{"formula": "SiMe3(NMe2) adsorbed on Pt(111), with a quarter layer of O in fcc hollows (2×2)", "case": "coverage 0.94 per nm², intact", "xc": "rev-vdW-DF2", "shortest H_ads–Pt_surf bond distance [Å]": 1.83}